crystal, system, functional, remark, segregation energy from a substitutional site in bulk Cu (negative if bound) [eV]
Zn at the Σ9 (221)[1-10] symmetric tilt grain boundary in fcc Cu, "substituting for Cu 2.2 Å from the boundary plane, one solute atom per 0.77 nm²", r²SCAN, this method missed its lab check, -0.02
Mg at the coincidence interface of Cu(111) with N-terminated TiN(111), "substituting on the most open Cu site, one solute atom per 0.66 nm², matched at 4:3 surface cells, rotated by 30°, TiN strained by -2.4% and -2.4%", r²SCAN, "not checked against measurements; an idealized interface, with no sites tried inside the TiN; the two sides sheared, so it depends on the coverage", -0.04